Simulation summary

| formula | case | theory | remark | result |
|---|---|---|---|---|
| free pair of neutral beryllium and phosphorus atoms | lowest state found, φ defined by V(r) = (Z_1Z_2e²/4πε_0r)φ(r) | scalar-relativistic r2SCAN | not checked against measurements | screening function (0.3 Å apart) 0.242; screening function (0.35 Å apart) 0.202; screening function (0.4 Å apart) 0.166; screening function (0.45 Å apart) 0.137; screening function (0.5 Å apart) 0.113; screening function (0.6 Å apart) 0.0791 |
| free pair of neutral sodium and selenium atoms | lowest state found, φ defined by V(r) = (Z_1Z_2e²/4πε_0r)φ(r) | scalar-relativistic r2SCAN | not checked against measurements | screening function (0.2 Å apart) 0.267; screening function (0.25 Å apart) 0.211; screening function (0.3 Å apart) 0.166; screening function (0.35 Å apart) 0.131; screening function (0.4 Å apart) 0.105; screening function (0.45 Å apart) 0.0856 |
| an isolated pair of neutral Al and Mo atoms | lowest electronic state found, the interaction energy over the bare nuclei's repulsion | scalar-relativistic r2SCAN | not checked against measurements | screening function (1.8 Å apart) 0.000600; screening function (2 Å apart) 0.000109; screening function (2.2 Å apart) -0.000202; screening function (2.4 Å apart) -0.000338 |
| free pair of neutral molybdenum and iridium atoms | lowest state found, φ defined by V(r) = (Z_1Z_2e²/4πε_0r)φ(r) | scalar-relativistic r2SCAN | not checked against measurements | screening function (0.35 Å apart) 0.0811; screening function (0.4 Å apart) 0.0636; screening function (0.45 Å apart) 0.0499; screening function (0.5 Å apart) 0.0392; screening function (0.6 Å apart) 0.0253; screening function (0.7 Å apart) 0.0170 |
| free pair of neutral scandium and lead atoms | lowest state found, φ defined by V(r) = (Z_1Z_2e²/4πε_0r)φ(r) | scalar-relativistic r2SCAN | not checked against measurements | screening function (0.3 Å apart) 0.118; screening function (0.35 Å apart) 0.0922; screening function (0.4 Å apart) 0.0725; screening function (0.45 Å apart) 0.0577; screening function (0.5 Å apart) 0.0468; screening function (0.6 Å apart) 0.0317 |
| free pair of neutral titanium and krypton atoms | lowest state found, φ defined by V(r) = (Z_1Z_2e²/4πε_0r)φ(r) | scalar-relativistic r2SCAN | not checked against measurements; r2SCAN's free Ti atom has a configuration that isn't the lowest in CCSD(T) | screening function (2.6 Å apart) 5.13e-05; screening function (2.8 Å apart) 1.97e-05; screening function (3 Å apart) 4.68e-06 |
| free pair of neutral titanium and niobium atoms | lowest state found, φ defined by V(r) = (Z_1Z_2e²/4πε_0r)φ(r) | scalar-relativistic r2SCAN | not checked against measurements | screening function (0.6 Å apart) 0.0406; screening function (0.7 Å apart) 0.0281; screening function (0.8 Å apart) 0.0187 |
| free pair of neutral scandium and mercury atoms | lowest state found, φ defined by V(r) = (Z_1Z_2e²/4πε_0r)φ(r) | scalar-relativistic r2SCAN | not checked against measurements | screening function (0.7 Å apart) 0.0211; screening function (0.8 Å apart) 0.0143; screening function (0.9 Å apart) 0.00995; screening function (1 Å apart) 0.00705; screening function (1.1 Å apart) 0.00506; screening function (1.2 Å apart) 0.00366 |
| an isolated pair of neutral Xe and La atoms | lowest electronic state found, the interaction energy over the bare nuclei's repulsion | scalar-relativistic r2SCAN | not checked against measurements | screening function (0.8 Å apart) 0.0145; screening function (0.9 Å apart) 0.0106; screening function (1 Å apart) 0.00781; screening function (1.1 Å apart) 0.00594 |
| an isolated pair of neutral Ne and Pt atoms | lowest electronic state found, the interaction energy over the bare nuclei's repulsion | scalar-relativistic r2SCAN | not checked against measurements; lacks spin-orbit coupling, which matters here | screening function (0.9 Å apart) 0.0111; screening function (1 Å apart) 0.00768; screening function (1.1 Å apart) 0.00523; screening function (1.2 Å apart) 0.00349; screening function (1.3 Å apart) 0.00230; screening function (1.4 Å apart) 0.00150 |
| free pair of neutral hydrogen and palladium atoms | lowest state found, φ defined by V(r) = (Z_1Z_2e²/4πε_0r)φ(r) | scalar-relativistic r2SCAN | not checked against measurements | screening function (0.6 Å apart) 0.0503; screening function (0.7 Å apart) 0.0316; screening function (0.8 Å apart) 0.0192; screening function (0.9 Å apart) 0.0107; screening function (1 Å apart) 0.00477; screening function (1.1 Å apart) 0.000600 |
| free pair of neutral chromium and tellurium atoms | lowest state found, φ defined by V(r) = (Z_1Z_2e²/4πε_0r)φ(r) | scalar-relativistic r2SCAN | not checked against measurements | screening function (0.3 Å apart) 0.133; screening function (0.35 Å apart) 0.105; screening function (0.4 Å apart) 0.0841; screening function (0.45 Å apart) 0.0686; screening function (0.5 Å apart) 0.0559; screening function (0.6 Å apart) 0.0363 |
| free pair of neutral helium and germanium atoms | lowest state found, φ defined by V(r) = (Z_1Z_2e²/4πε_0r)φ(r) | scalar-relativistic r2SCAN | not checked against measurements | screening function (0.7 Å apart) 0.0411; screening function (0.8 Å apart) 0.0285; screening function (0.9 Å apart) 0.0196; screening function (1 Å apart) 0.0135; screening function (1.1 Å apart) 0.00941; screening function (1.2 Å apart) 0.00659 |
| free pair of neutral sulfur and xenon atoms | lowest state found, φ defined by V(r) = (Z_1Z_2e²/4πε_0r)φ(r) | scalar-relativistic r2SCAN | not checked against measurements | screening function (0.6 Å apart) 0.0448; screening function (0.7 Å apart) 0.0316; screening function (0.8 Å apart) 0.0230; screening function (0.9 Å apart) 0.0174; screening function (1 Å apart) 0.0133; screening function (1.1 Å apart) 0.0101 |
| free pair of neutral oxygen and strontium atoms | lowest state found, φ defined by V(r) = (Z_1Z_2e²/4πε_0r)φ(r) | scalar-relativistic r2SCAN | not checked against measurements | screening function (0.45 Å apart) 0.0892; screening function (0.5 Å apart) 0.0738; screening function (0.6 Å apart) 0.0516; screening function (0.7 Å apart) 0.0354; screening function (0.8 Å apart) 0.0234; screening function (0.9 Å apart) 0.0151 |
| free pair of neutral neon and iodine atoms | lowest state found, φ defined by V(r) = (Z_1Z_2e²/4πε_0r)φ(r) | scalar-relativistic r2SCAN | not checked against measurements | screening function (0.2 Å apart) 0.249; screening function (0.25 Å apart) 0.192; screening function (0.3 Å apart) 0.153; screening function (0.35 Å apart) 0.124; screening function (0.4 Å apart) 0.102; screening function (0.45 Å apart) 0.0825 |
| free pair of neutral cobalt and zirconium atoms | lowest state found, φ defined by V(r) = (Z_1Z_2e²/4πε_0r)φ(r) | scalar-relativistic r2SCAN | not checked against measurements; r2SCAN's free Co atom has a configuration that isn't the lowest in CCSD(T); r2SCAN's free Zr atom has a configuration that isn't the lowest in CCSD(T) | screening function (1.5 Å apart) 0.000256; screening function (1.6 Å apart) -2.66e-05; screening function (1.8 Å apart) -0.000286 |
| an isolated pair of neutral Ru atoms | lowest electronic state found, the interaction energy over the bare nuclei's repulsion | scalar-relativistic r2SCAN | not checked against measurements | screening function (0.7 Å apart) 0.0233; screening function (0.8 Å apart) 0.0154; screening function (0.9 Å apart) 0.0100; screening function (1 Å apart) 0.00659; screening function (1.1 Å apart) 0.00430; screening function (1.2 Å apart) 0.00275 |
| an isolated pair of neutral Cu and Sb atoms | lowest electronic state found, the interaction energy over the bare nuclei's repulsion | scalar-relativistic r2SCAN | not checked against measurements | screening function (1.3 Å apart) 0.00237; screening function (1.4 Å apart) 0.00157; screening function (1.5 Å apart) 0.00102; screening function (1.6 Å apart) 0.000621; screening function (1.8 Å apart) 0.000139; screening function (2 Å apart) -0.000101 |
| free pair of neutral copper and technetium atoms | lowest state found, φ defined by V(r) = (Z_1Z_2e²/4πε_0r)φ(r) | scalar-relativistic r2SCAN | not checked against measurements | screening function (0.7 Å apart) 0.0219; screening function (0.8 Å apart) 0.0144 |
| free pair of neutral scandium and bromine atoms | lowest state found, φ defined by V(r) = (Z_1Z_2e²/4πε_0r)φ(r) | scalar-relativistic r2SCAN | not checked against measurements | screening function (0.25 Å apart) 0.188; screening function (0.3 Å apart) 0.147; screening function (0.35 Å apart) 0.119; screening function (0.4 Å apart) 0.0967; screening function (0.45 Å apart) 0.0763; screening function (0.5 Å apart) 0.0610 |
| free pair of neutral cadmium and tungsten atoms | lowest state found, φ defined by V(r) = (Z_1Z_2e²/4πε_0r)φ(r) | scalar-relativistic r2SCAN | not checked against measurements | screening function (0.9 Å apart) 0.00745; screening function (1 Å apart) 0.00514 |
| free pair of neutral chromium and tantalum atoms | lowest state found, φ defined by V(r) = (Z_1Z_2e²/4πε_0r)φ(r) | scalar-relativistic r2SCAN | not checked against measurements; lacks spin-orbit coupling, which matters here | screening function (1 Å apart) 0.00472; screening function (1.1 Å apart) 0.00300; screening function (1.2 Å apart) 0.00185; screening function (1.3 Å apart) 0.00108; screening function (1.4 Å apart) 0.000581; screening function (1.5 Å apart) 0.000274 |
| free pair of neutral germanium and indium atoms | lowest state found, φ defined by V(r) = (Z_1Z_2e²/4πε_0r)φ(r) | scalar-relativistic r2SCAN | not checked against measurements | screening function (0.3 Å apart) 0.127; screening function (0.35 Å apart) 0.0997; screening function (0.4 Å apart) 0.0803; screening function (0.5 Å apart) 0.0508; screening function (0.6 Å apart) 0.0333; screening function (0.7 Å apart) 0.0230 |
| an isolated pair of neutral Fe and Pb atoms | lowest electronic state found, the interaction energy over the bare nuclei's repulsion | scalar-relativistic r2SCAN | not checked against measurements | screening function (0.8 Å apart) 0.0124; screening function (0.9 Å apart) 0.00865 |
| free pair of neutral zirconium and antimony atoms | lowest state found, φ defined by V(r) = (Z_1Z_2e²/4πε_0r)φ(r) | scalar-relativistic r2SCAN | not checked against measurements; r2SCAN's free Zr atom has a configuration that isn't the lowest in CCSD(T) | screening function (1.8 Å apart) 0.000546; screening function (2 Å apart) 0.000148; screening function (2.2 Å apart) -8.43e-05; screening function (2.4 Å apart) -0.000188 |
| free pair of neutral helium and copper atoms | lowest state found, φ defined by V(r) = (Z_1Z_2e²/4πε_0r)φ(r) | scalar-relativistic r2SCAN | not checked against measurements | screening function (2 Å apart) 0.000582; screening function (2.2 Å apart) 0.000430; screening function (2.4 Å apart) 0.000311; screening function (2.6 Å apart) 0.000219; screening function (2.8 Å apart) 0.000152 |
| free pair of neutral strontium and tin atoms | lowest state found, φ defined by V(r) = (Z_1Z_2e²/4πε_0r)φ(r) | scalar-relativistic r2SCAN | not checked against measurements | screening function (2.2 Å apart) 0.000188; screening function (2.4 Å apart) 4.63e-05; screening function (2.6 Å apart) -6.74e-05; screening function (2.8 Å apart) -0.000140 |
| free pair of neutral silicon and selenium atoms | lowest state found, φ defined by V(r) = (Z_1Z_2e²/4πε_0r)φ(r) | scalar-relativistic r2SCAN | not checked against measurements | screening function (1.8 Å apart) -0.00113; screening function (2 Å apart) -0.00162 |
| free pair of neutral chlorine and ruthenium atoms | lowest state found, φ defined by V(r) = (Z_1Z_2e²/4πε_0r)φ(r) | scalar-relativistic r2SCAN | not checked against measurements | screening function (0.6 Å apart) 0.0434; screening function (0.7 Å apart) 0.0307; screening function (0.8 Å apart) 0.0215; screening function (0.9 Å apart) 0.0146; screening function (1 Å apart) 0.00980; screening function (1.1 Å apart) 0.00662 |
| free pair of neutral potassium and gallium atoms | lowest state found, φ defined by V(r) = (Z_1Z_2e²/4πε_0r)φ(r) | scalar-relativistic r2SCAN | not checked against measurements | screening function (0.2 Å apart) 0.258; screening function (0.25 Å apart) 0.197; screening function (0.3 Å apart) 0.153; screening function (0.35 Å apart) 0.121; screening function (0.4 Å apart) 0.0985; screening function (0.45 Å apart) 0.0815 |
| free pair of neutral copper and barium atoms | lowest state found, φ defined by V(r) = (Z_1Z_2e²/4πε_0r)φ(r) | scalar-relativistic r2SCAN | not checked against measurements | screening function (0.7 Å apart) 0.0221; screening function (0.8 Å apart) 0.0150; screening function (0.9 Å apart) 0.0101; screening function (1 Å apart) 0.00678; screening function (1.1 Å apart) 0.00464; screening function (1.2 Å apart) 0.00322 |